According to vdW-DF2, SiH$_{4}$ on p(2×2)-O/Pt(111), 0.25 ML O in fcc hollows (coverage 0.94 × 10¹⁴ cm⁻², molecular state) (remark: at best metastable, as a reacted form is lower in r2SCAN+rVV10) has a min. d(H–Pt), adsorbate H to surface Pt of 1.93 angstrom.